With PET-OMAD-S (machine-learned potential), we obtain for a (010)-oriented surface of Al₂N₃Ti (#59) (slab thickness = 4.1 Å) a surface energy per unit area of 1.49 J m-2.
With PBEsol, we obtain for a (100)-oriented surface of GeNi₂Si (#4) (slab thickness = 9.3 Å) (remark: doubtful: it includes the strain energy of another functional's geometry) a surface energy per unit area of 0.89 J m-2.
Calculations on a (010)-oriented surface of marcasite-type RuSb₂ (#58) (slab thickness = 13.3 Å) with PET-MAD-S 1.6 (machine-learned potential) yield a surface energy per unit area of 1.25 J m-2.
Calculations on a (010)-oriented surface of BaSSe (#9) (slab thickness = 9.6 Å) with PET-OMat-S (machine-learned potential) yield a surface energy per unit area of 0.48 J m-2.
With PBE, we obtain for a (001)-oriented surface of Mo₂W (#69) (slab thickness = 13.3 Å) (remark: doubtful: it includes the strain energy of another functional's geometry) a surface energy per unit area of 2.96 J m-2.
Calculations on the (010) surface of Nb2AsP (Pc) (4.8 Å film) with PET-OMAD-S (machine-learned potential) yield a surface energy per unit area of 1.91 J m-2.
With PET-OMAD-S (machine-learned potential), we obtain for a (112̄0)-oriented surface of CGeSiSn (#156) (slab thickness = 5.6 Å) a surface energy per unit area of 1.07 J m-2.
With PBE, we obtain for the (111) surface of simple cubic Ge (Pm-3m) (4.6 Å film) (remark: doubtful: it includes the strain energy of another functional's geometry) a surface energy per unit area of 0.61 J m-2. In experiments on Ge (Fd-3m), the surface energy is 1.06 J/m² ((111) face).
With PET-OMat-S (machine-learned potential), we obtain for a (010)-oriented surface of H₄MnNa (#65) (slab thickness = 10.2 Å) a surface energy per unit area of 0.08 J m-2.
Calculations on a (010)-oriented surface of AlGa₅P₆ (#8) (slab thickness = 17.3 Å) with PET-MAD-S 1.6+D3(BJ) (machine-learned potential) yield a surface energy per unit area of 1.03 J m-2.
With PET-OMAD-S (machine-learned potential), we obtain for a (110)-oriented surface of chalcopyrite CuInSe₂ (slab thickness = 8.2 Å) a surface energy per unit area of 0.37 J m-2.
With LDA, we obtain for a (010)-oriented surface of NbW (#67) (slab thickness = 6.9 Å) (remark: doubtful: it includes the strain energy of another functional's geometry) a surface energy per unit area of 3.17 J m-2.
With PET-OMAD-S+D3(BJ) (machine-learned potential), we obtain for a (112̄0)-oriented surface of GaInSb₂ (#156) (slab thickness = 6.8 Å) a surface energy per unit area of 0.65 J m-2.
With PET-OMat-S (machine-learned potential), we obtain for the (100) surface of Al3In (I4/mmm) (4.2 Å film) a surface energy per unit area of 0.57 J m-2.
Calculations on a (110)-oriented surface of CuIr (#123) (slab thickness = 7.5 Å) with PBE (remark: doubtful: it includes the strain energy of another functional's geometry) yield a surface energy per unit area of 2.08 J m-2.
With PBE, we obtain for the (010) surface of Zr4CN3 (C2/m) (4.9 Å film) (remark: doubtful: it includes the strain energy of another functional's geometry) a surface energy per unit area of 3.00 J m-2.
With PET-OMat-S+D3(BJ) (machine-learned potential), we obtain for the (11-20) surface of InGa4As4Sb (R3m) (8.3 Å film) a surface energy per unit area of 0.68 J m-2.
Calculations on a (112̄0)-oriented surface of C₃HfNbTa (#156) (slab thickness = 4.8 Å) with r2SCAN (remark: doubtful: it includes the strain energy of another functional's geometry) yield a surface energy per unit area of 3.71 J m-2.
Calculations on a (110)-oriented surface of rutile O₂Ti (slab thickness = 12.9 Å) with LDA yield a surface energy per unit area of 0.76 J m-2. In experiments on O2Ti (rutile, P42/mnm), the mean surface energy is 2.2 J/m² (anhydrous surface).
With PBE+D3(BJ), we obtain for a (112̄0)-oriented surface of As₂In₃P (#156) (slab thickness = 8.5 Å) (remark: doubtful: it includes the strain energy of another functional's geometry) a surface energy per unit area of 0.72 J m-2.
With PBEsol, we obtain for a (110)-oriented surface of As₄OsRu (#10) (slab thickness = 5.3 Å) (remark: doubtful: it includes the strain energy of another functional's geometry) a surface energy per unit area of 0.95 J m-2.
With MACE-MPA-0 (machine-learned potential), we obtain for a (001)-oriented surface of θ-Al₂O₃ (slab thickness = 22.0 Å) a surface energy per unit area of 1.35 J m-2. Measurements on Al2O3 (phase not stated) find a mean surface energy of 0.905 J/m² (polycrystal).
Calculations on the (100) surface of ZrTiGeSi3 (C2) (4.3 Å film) with PET-MAD-S 1.6 (machine-learned potential) yield a surface energy per unit area of 1.33 J m-2.
With PBE, we obtain for the (11-20) surface of wurtzite AlAs (P63mc) (8.1 Å film) a surface energy per unit area of 0.63 J m-2.